DFT (LDA) predicts that trigonal Y3IrAl3SnGe (P3) has a DOS within ~0.4 eV of EF of 0.299 states/eV per atom.